Computed values

Within MACE-MPA-0 (machine-learned potential), AlGeSiO₆ in P2 (remark: without LO-TO splitting) is found to have a highest zone-center phonon frequency of 1028 cm⁻¹.